DFT results

(100) CeAgSb2 surface in P4/nmm, 8.7 Å thick layer
functional: r²SCAN
remark: doubtful: it includes the strain energy of another functional's geometry
E_surf: 1.0 J/m2

MnP-type CrP in Pnma, (100) surface, 7.9 Å film
functional: GGA-PBE
remark: doubtful: it includes the strain energy of another functional's geometry
E_surf: 2.5 J/m2

(110) TiGeSi surface in F222, 8.5 Å thick layer
functional: GGA-PBE
E_surf: 1.8 J/m2

(100) B2Te5 surface in I4/m, 8.0 Å thick layer
functional: r2SCAN+D3(BJ)-ATM+SOC
remark: doubtful: it includes the strain energy of another functional's geometry
E_surf: 0.3 J/m2

(11-20) NbVC surface in P3m1, 6.1 Å thick layer
functional: PET-OMat-S (machine-learned potential)
E_surf: 2.9 J/m2

(111) Fe surface in Fm-3m, 5.9 Å thick layer
functional: MACE-MPA-0 (machine-learned potential)
E_surf: 2.3 J/m2
observed: Fe (Im-3m): mean surface energy = 2.1 J/m² (generally measured just below the melting point)

(10-10) LuSc2N3 surface in P-3m1, 5.6 Å thick layer
functional: GGA-PBEsol
E_surf: 3.4 J/m2

(110) NbC surface in F-43m, 5.1 Å thick layer
functional: GGA-PBE
remark: doubtful: it includes the strain energy of another functional's geometry
E_surf: 2.0 J/m2
observed: NbC (Fm-3m): mean surface energy = 2.35 J/m²